r2SCAN+D3(BJ) gives FrCsIn2S4 (space group C2) a cell volume per atom of 34.4 Å³ per atom. DFT (r2SCAN) gives Cd2HgZn3S6 (space group P3m1) (-1% isotropic strain within the (10-10) plane) an energy relative to the unstrained structure of 1.479 meV per atom and an average in-plane normal stress (+ tensile, − compressive) of -1.059 GPa. DFT (r2SCAN) predicts that MgLa2N2 (space group Fmmm) has an electronic DOS in a window of about ±0.4 eV centered on the Fermi energy of 0.341 states/eV per atom. PET-MAD-S 1.6 (machine-learned potential) predicts that Ta3W2Mo (space group P3m1) has an elastic stiffness constant C44 of 67.55 GPa, a Poisson's ratio from the Hill-averaged bulk and shear moduli of 0.327, a longitudinal acoustic velocity (polycrystalline average) of 4.101 km s⁻¹, a speed of sound (shear waves, polycrystal) of 2.080 km s⁻¹ and a Debye temperature from elastic constants of 270.9 K.